Calculated properties

formula; symmetry; case; functional; remark; result
a single Ni adatom on Cu(110) under 3% of biaxial compression; -; -; transition-state theory on r2SCAN+rVV10; not checked against measurements; "hop frequency per pathway in the second easiest direction at 25 °C 3.9e-11 s⁻¹; hop frequency per pathway in the second easiest direction at 100 °C 1.7e-06 s⁻¹; hop frequency per pathway in the second easiest direction at 250 °C 0.35 s⁻¹; hop frequency per pathway in the second easiest direction at 400 °C 310 s⁻¹"
clean Ti(0001); -; "N atom (in C6H12NSi2; bonded to 2 Si, and to 3 Ti of the surface) of reacted SiMe3(NHSiMe3) (split into C6H12NSi2 (on Ti) and 7 × H (on Ti)), 0.84 nm⁻² coverage"; RPBE ΔSCF on r2SCAN+rVV10 geometries; "not checked against measurements; other products may be lower"; core-level N 1s binding-energy shift (relative to N bonded to H and 2 Si in gaseous SiMe3(NHSiMe3), after adding the adsorbate-free surface's work function) -1.39 eV
N on O's site in amorphous InGaZnO4 of low density (4.75 g/cm³); -; at an O site originally bonded to Ga at 1.84 Å, In at 2.04 Å, In at 2.11 Å; DFT-r2SCAN; "a learned potential made the glass; not checked against measurements, and a related check on crystals missed; a single hole may be bound too weakly; one site in one model"; "trap depth E_c − E_t (+/0) 0.55 eV; trap level E_t − E_v (+/0) 0.81 eV"
*Mo(C6H6)2 → *Mo(C6H6) + *C6H6 on the Si-terminated (110) facet of Mo5Si3; -; -; harmonic transition-state theory on r2SCAN+rVV10//rev-vdW-DF2; "the same calculation in rev-vdW-DF2 missed its lab check on barriers; the path may rise further; only an estimate, as no saddle converged"; "200 °C forward rate constant, log10(k/s⁻¹) -10.9; 300 °C forward rate constant, log10(k/s⁻¹) -6.6; 400 °C forward rate constant, log10(k/s⁻¹) -3.6; log10(k_rev/s⁻¹) at 300 °C, per site at unit coverages -26.7; log10 γ at 300 °C, γ = reaction probability per gas-surface collision -13.0"
dissociation of adsorbed CH3CH2OH into adsorbed CH2CH2OH and H on I-precovered Mo(110) (5.3 I atoms per nm²); -; supercell area of 1.12 nm²; rev-vdW-DF2; "not checked against measurements; the layer rearranges into a higher form than its reference, and a lower one may exist"; reaction energy for separately adsorbed reactants and products 0.15 eV
Be-substituted InAlP2 (P-4m2, 6.25% of Al atoms replaced, dopant density 6.8×10²⁰ cm⁻³); -; ordered alloy supercell, periodic charge-neutral doping, pristine r2SCAN lattice constants, SOC not included; HSE06 on r2SCAN geometries; not checked against measurements; distance of E_F below the VB edge (undoped host, equal number of holes, jellium countercharge) 0.233 eV
alpha-Al2O3; R-3c; Ga on Al's site next to interstitial H, net spin 0 μB at charge -1 and 1 μB at charge -2; DD-r2SCAN; -; "mass-weighted displacement ΔQ between charge states -1 and -2 2.47 amu^½ Å; ΔR_max between charge states -1 and -2 0.19 Å"
monoclinic gallium oxide; -; W-for-Ga substitution (W_Ga), octahedral Ga site, charge state +2, 1 unpaired electron, no phonon–free-carrier scattering, 1×10²⁰ cm⁻³; PBEsol (partly with r2SCAN force constants) + T-matrix and Boltzmann transport; "the same calculation in r2SCAN missed its lab check on dopants that give free carriers; leaves out scattering by the defect's spin or reorientation"; "average phonon-defect scattering rate at 1.5 THz due to the mass difference only 2.1 ns⁻¹; average phonon-defect scattering rate at 2 THz due to the mass difference only 13 ns⁻¹; average phonon-defect scattering rate at 3 THz due to the mass difference only 75 ns⁻¹; average phonon-defect scattering rate at 4 THz due to the mass difference only 48 ns⁻¹; average phonon-defect scattering rate at 6 THz due to the mass difference only 22 ns⁻¹"
inward diffusion of H at the Si-terminated C49-TiSi2(021) surface; -; axes a < c < b, the most weakly bound atom of an adsorbed layer of 9.8 H atoms/nm² (8 per cell), with the others left on the surface, from its most stable site up to 2.37 Å deep to that 2.37 to 4.73 Å deep; r2SCAN+rVV10 on rescaled rev-vdW-DF2 geometries; "not checked against measurements; the real surface would probably be partly covered by its own adatoms; metastable, as a structure with another adatom moved lies lower; a lower minimum on the outer side makes the barrier from there higher; the saddle leads to a state with another adatom moved; not the effective barrier, as the route passes a lower minimum that would trap the atom"; energy of the saddle point relative to the starting site, without zero-point energy 0.17 eV
third transition state in the aqueous cleavage of the Ga-O bond of Ga(OH)2(H2O)-OSi(OH)3 (a cluster model of a silicate of Ga) by HF with H3O⁺; -; "3 further explicit waters, etchant at 1 mol/L, its parts already together, a path on which the metal first binds the new group; at this point: Ga-O breaks"; ωB97M-V/SMD//B3LYP-D4; -; bond order (Wiberg) of the Ga–O linkage to the departing fragment 0.10
a 4-atom Co cluster on bare IrO2(110); -; lowest flat-lying form; r2SCAN+rVV10; the thin slab distorts; "d_min(Co-Co) in the cluster 2.35 Å; nearest-neighbor distance to a surface O atom 1.90 Å; q_B(cluster) 2.37 e; net Hirshfeld spin moment of the cluster 9.2 μB; adhesion energy of the cluster to the support, without cluster relaxation energy (positive = attractive) 11.44 eV"
monoclinic zirconia; -; Ti–Hf complex (Ti_Zr–Hf_Zr), charge -1, spin 1/2, about C1 symmetry, nucleus: Zr with 7 O at 2.06 to 2.29 Å, 3.43 Å from the atom with the most spin; PBEsol on HSE06 geometries; "hardly checked against measurements for such a metal; the isotropic part is numerically unsure by about 3 MHz; the isotropic part lacks core polarization"; isotropic component of the ⁹¹Zr hyperfine tensor -5.20 MHz
H:Si(111) surface; -; reaction SnCl2(g) + H* → SnHCl2* (insertion in a surface bond) at a surface Si atom, cell area 1.15 nm²; r2SCAN+rVV10; -; "TS bond length of the new Sn-Si bond 2.63 Å; TS bond length of the new Sn-H bond 1.89 Å; TS bond length of the scissile Si-H bond 2.08 Å; lower limit of the transition-state imaginary vibrational frequency 308 1/cm"
bilayer of H-WSeTe (Se-W-Te from the bottom) midway between AbA BaB and AbA CbC stacking; -; stacking listed bottom to top, anions in uppercase; HSE06-D3(BJ) on r2SCAN+rVV10 geometries; "not checked against measurements; sensitive to the layer spacing, which this method didn't relax"; relative energy with respect to AbA BaB stacking 54.93 meV per unit cell
substitutional W on Al sites at the RuAl(110)/TaN(0001) interface (WC-type TaN, Ta-terminated); -; 1 solute per 1.51 nm², 6:10 surface unit cell match, twist angle 24.7°, TaN strain 1.6% and -0.5%; DFT-PBEsol; "not checked against measurements; an idealized interface, with no sites tried inside the TaN"; impurity segregation energy at the most favourable site with respect to a substitutional lattice site in bulk RuAl (negative = exothermic) 0.11 eV
the aqueous cleavage of the Si-Cl bond of Si(SiH3)3-Cl (a cluster model of silicon after a halogen's etch) by HF2⁻; -; 1 further explicit water, etchant at 1 mol/L, associative path; ωB97M-V/SMD//B3LYP-D4; "this method missed its lab check; no saddle was found, so a constrained structure stands in for it; with so few waters the separated reactants lie too high, so the etchant seems too reactive"; ΔG_TS2 relative to the free reactants (Si-Cl breaking, T = 25 °C) -13.1 kJ/mol
initially bare monoclinic HfO2(-111), after adsorbing 5.3 HF per nm²; -; 1.31 nm² cell; HSE06//r2SCAN+rVV10; a rebuilt layer, which a real surface needn't reach; vacuum level shift relative to the unmodified surface, referenced to the electrostatic potential deep in the slab 0.12 eV
amorphous multicomponent oxide with In, Ga and Zn cations in a mole ratio of 2:1:1; -; "In atom (bonded to 6 O; 3.65 Å from the defect) at an O vacancy with one H 3.4 Å away (charge -1; as H on metal; the missing O was bonded to 3 In and 1 Zn; the metals nearest to the vacant site are Ga at 1.6 Å, In at 1.7 Å, In at 2.4 Å, Zn at 3.0 Å and In at 3.6 Å)"; LAK on r2SCAN geometries; "such values missed their lab check, which had only other elements; a learned potential made the glass; metals trap two of the electrons, and in HSE06 such forms are almost never as stable as charge +1"; ¹¹⁵In C_Q -124 MHz
zirconium carbide; Fm-3m; Si-for-C substitution (Si_C), Δμ_i ≤ 0 and vacancy E_f ≥ 0 as the only bounds on the rich limits, no limits from other compounds; PBEsol on r2SCAN geometries; not checked against measurements; "defect formation energy of dissolved Si, Zr-rich chemical potentials, bulk Si reference 1.41 eV; defect formation energy of dissolved Si, C-rich chemical potentials, bulk Si reference 2.37 eV"
a shorted capacitor of monoclinic (P21/c) HfO2 (001) between Ir(110) electrodes; -; 8 cation planes thick, clamped to the polar phase's lattice, twofold axis a along the polar phase's long axis, fcc Ir strained to fit the film, abrupt single-domain model; r2SCAN+rVV10; not checked against measurements; strength of the electric field in the film perpendicular to its plane 0.0 MV/cm
the reaction Si3H8* → SiH3SiH2SiH2* + H* on Co/Si-terminated CoSi(100) precovered with 1.9 (Cp) per nm²; -; 1.56 nm² cell; optB88-vdW//rev-vdW-DF2; "the same calculation in rev-vdW-DF2 missed its lab check on clean surfaces' barriers; an adsorbate has partly split"; reverse E_a relative to isolated adsorbed products 0.61 eV
amorphous multicomponent oxide with In, Ga and Zn cations in a mole ratio of 3:1:1; -; Zn atom (bonded to 4 O at 1.91 to 1.96 Å), pristine structure from quench run 6; HSE06 on r2SCAN geometries; "such values missed their lab check; a learned potential made the glass"; ⁶⁷Zn quadrupolar coupling constant C_Q -15.6 MHz
a Si vacancy near the interface of SiO2 on relaxed Si0.5Ge0.5(001); -; 0.8 Å into the Si0.5Ge0.5 from interface 2, at a site bonded to 1 Ge + 2 O + 1 Si, Fermi level at the VBM of Si0.5Ge0.5, against Si; DFT-r2SCAN; "one site in one model; includes a wider rearrangement of the stack; not checked against measurements"; "E^f (q = +2) 3.38 eV; E^f (q = +1) 2.98 eV"
rutile titanium dioxide; -; Pd-for-Ti substitution (Pd_Ti), net magnetization 1 μB (q = -1), 2 μB (q = -2); DD-r2SCAN + one-dimensional multiphonon theory with HSE06 coupling; "depends on the cell's size; the host also self-traps holes; from an extrapolated curve; other routes probably dominate; such values missed their lab check badly, and real capture can be far faster"; direct multiphonon hole capture cross-section at 300 K, charge state -2 1.2e-22 cm²
first-formed intermediate of Si-Si bond scission in SiF3-SiH2SiH3 (cluster model of silicon) by HF2⁻ in aqueous solution; -; "3 further explicit waters, etchant at 1 mol/L, associative path; at this point: adduct"; ωB97M-V/SMD//B3LYP-D4; -; "Wiberg index of the scissile Si–Si bond to the leaving group 0.88; q_IAO(central Si) 1.70 e; partial charge on the leaving silicon from intrinsic atomic orbital analysis 0.09 e"
AlN(0001) with a 3:4 ratio of adsorbed F to top-layer Al; -; "C atom (bonded to 3 H and N; C-N 1.51 Å) of intact adsorbed SiMe3(NMe2), 1.00 nm⁻² coverage"; r2SCAN on r2SCAN+rVV10 geometries; "the slab has an unscreened polarization field; a bond of the surface opens"; "ground-state partial charge on C from Bader analysis 0.16 e; final-state partial charge on C from Bader analysis, including the charge of the core hole -0.85 e; number of electrons gained by the adsorbate on core-hole formation from Bader analysis, which overestimates the charge transfer 0.13"
single interstitial K atom in a-Ni60Nb40; -; geometry-optimized from the largest cavities, site average; DFT-r2SCAN; a learned potential made the glass; "net Bader charge on K in the relaxed resting position 0.52 e; atomic volume of K at its relaxed site from Bader analysis 13.7 Å^3; atomic magnetic moment of K at a local energy minimum 0 μB; nearest-neighbor distance of K in the relaxed structure 2.56 Å"
IrCl(CO)3 adsorbed on Si-terminated IrSi(011) (axes b < a < c) with 7.6 Si per nm² adsorbed beforehand; -; supercell area of 1.57 nm²; rev-vdW-DF2; "an adsorbed state may be short-lived; it may split as it lands"; Ir-Cl bond length of the adsorbed species 2.46 Å
monoclinic (P21/c) ZrO2 with La on 12.5% of the cation sites and compensating vacancies on 3.12% of the O sites; -; clamped to the polar phase's (001) plane at +2% biaxial strain, in its own lowest orientation, one quasi-random Zr28La4O62 cell; r2SCAN+rVV10; "not checked against measurements; the polar phase is strongly distorted"; ΔE vs. polar Pca21 film -23.0 meV per formula unit
clean InN(0001)-2×2 with In adatoms; -; "reaction H2(g) → H* + H* (dissociative adsorption; H goes to the In adatom and H to the In rest atom) at an adatom and the nearest rest atom (bare In and bare In), 1.30 nm² cell"; RPBE//r2SCAN+rVV10; "r2SCAN+rVV10 missed its lab check on barriers; its electronic state is in doubt; the path was followed in a higher electronic state"; energy barrier of the reverse step 1.08 eV
amorphous multicomponent oxide with In, Ga and Zn cations in a mole ratio of 1:3:6; -; Zn atom (bonded to 4 O at 1.87 to 2.32 Å), pristine structure from quench run 8; DFT-r2SCAN; "such values missed their lab check; a learned potential made the glass"; "⁶⁷Zn quadrupolar coupling constant C_Q -35.3 MHz; asymmetry parameter η of the electric field gradient tensor 0.76"
thermal ALD of Ir on Ir(211) from Ir(acac)(CO)2, then SiH4; -; doses: 10 Pa for 2 s then 100 Pa for 10 s, with 5 s purges, acac: acetylacetonate; a mean-field microkinetic model on rev-vdW-DF2 (worse than guessing on published processes); "this model missed its lab check; every site acts as a step edge in the model; the precursor already loosens a ligand as it lands; the model has no sink for the precursor's carbon, so any that stays limits growth; no growth of Ir, with solid SiC favoured; that may be false, as this functional puts deposition too far uphill"; net Ir gain per ALD cycle at a substrate temperature of 400 °C 0.010 atoms/nm²